First-principles data

Calculations on SrNiSiN (space group P4/nmm) (keeping the SrNiGeN lattice) with DFT-r2SCAN yield a mean distance to the nearest neighbour of 2.109 Å and a mean distance from the Si site to its first shell of neighbours of 1.705 Å. With DFT-PBEsol, we obtain for HfNbCSb (space group P63mc) a theoretical band gap of 0.00 eV.